Simulation summary

* CaLa5S8 [I-4]: r2SCAN+rVV10 total magnetic moment per atom 0.00 μB/atom
* half-Heusler zirconium nickel tin [F-43m]: r²SCAN rigidity modulus 81 GPa, elastic modulus 202 GPa; vs measured: shear modulus 85 GPa (half-Heusler, isotropic polycrystal, printed as c44, RUS), Young's modulus 187.7 GPa (half-Heusler, polycrystal, RUS)
* Cd7ZnTe8 [F-43m], interstitial Mg: the study of a defect (r2SCAN+rVV10, against HSE06's band edges) ΔHf of the defect at EF = E_VBM + Eg/2 in its most favorable growth limit 0.87 eV, ΔEf of the interstitial (EF at mid-gap, μ of the pure element) -0.15 eV
* Ta2ReOs [Fm-3m]: r²SCAN total magnetic moment per atom 0.00 μB/atom
* alpha-gallium germanium telluride, (0001) facet: r2SCAN+rVV10 ionization energy 5.20 eV
* ScVO3 [Ibca]: r2SCAN+U rigidity modulus 87 GPa, elastic modulus 228 GPa
* Na6Sr18MgRu5O36 [P-3]: r²SCAN heat of formation -2.41 eV/atom
* chalcopyrite copper aluminum ditelluride: r²SCAN calculated density 5.24 g/cm^3, ΔE vs. competing phases -35 meV per atom, energy of cohesion 3.43 eV/atom; vs measured: density 5.47 g/cm³ (chalcopyrite, 298 K)